According to HSE06 on r2SCAN geometries, GaSb (space group F-43m) doped with Mg to 1.1×10²¹ cm⁻³ (6.25% substitution of Ga) (periodic array of neutral dopants, at the undoped r2SCAN+rVV10 lattice, no spin-orbit coupling) (remark: this method missed its lab check) has an increase in the optical gap ΔE_g,opt of 0.716 eV, a free-hole optical mass m_opt of 0.366 m_e and a ħω_p of 2.03 eV.
At the TASK on r2SCAN geometries level, InSb (F-43m) with Mg on 3.12% of the In sites (4.5×10²⁰ cm⁻³) (periodic array of neutral dopants, at the undoped r2SCAN+rVV10 lattice, no spin-orbit coupling) (remark: the same calculation in HSE06 missed its lab check) shows an optical bandgap increase with E_F lowered rigidly in the undoped host bands to give the same hole count of 0.407 eV, a plasma effective mass of holes (undoped host, rigid bands, same carrier density) of 0.362 m_e and a ħω_p (unscreened, undoped host in the RBA, equal hole density) of 1.31 eV.
At the DFT-r2SCAN level, tellurium-doped P6₃mc InN with 2.78% substitution on the nitrogen sublattice (8.9×10²⁰ dopant atoms/cm³) (periodic array of neutral dopants, at the undoped r2SCAN lattice, no spin-orbit coupling) (remark: the same calculation in HSE06 missed its lab check) shows a rigid-band blue shift of the absorption edge of the undoped host at the same electron density of 1.741 eV, an optical effective mass m*_opt from rigidly filling the undoped host's conduction band with as many electrons of 0.426 m_e and an unscreened intraband plasma energy ħω_p of the dopant-free host with the Fermi level rigidly shifted to the same electron density of 1.70 eV.
According to TASK on r2SCAN geometries, InGaZnO4 (space group R3m) doped with 3.1×10²¹ cm⁻³ B on 25% of the Zn sites (crystal with Ga and Zn in separate layers, periodic array of neutral dopants, at the undoped r2SCAN lattice, site symmetry m, no spin-orbit coupling) (remark: the same calculation in HSE06 missed its lab check; the host is distorted throughout the cell; another form is close in energy, and other methods may prefer it) has a rigid-band blue shift of the absorption edge of the undoped host at the same electron density of 1.906 eV, an optical effective mass m*_opt from rigidly filling the undoped host's conduction band with as many electrons of 0.655 m_e and an unscreened intraband plasma energy ħω_p of the dopant-free host with the Fermi level rigidly shifted to the same electron density of 2.54 eV.